Computed values

crystal, space group, method, cell volume per atom [Å^3/atom]
BAl3AsSb3, "P3m1, trigonal", DFT (r2SCAN), 25.7